First-principles data

MACE-MPA-0 (machine-learned potential) predicts that Nb$_{2}$Cd$_{3}$P$_{4}$ [P-43m, No. 215] (remark: without LO-TO splitting) has a highest phonon wavenumber at q = 0 (without LO–TO splitting) of 280 cm⁻¹.
r2SCAN+D3(BJ) gives sulvanite-type Cu$_{3}$TaSe$_{4}$ [P-43m, No. 215] (remark: without LO-TO splitting) a highest phonon wavenumber at q = 0 (without LO–TO splitting) of 281 cm⁻¹.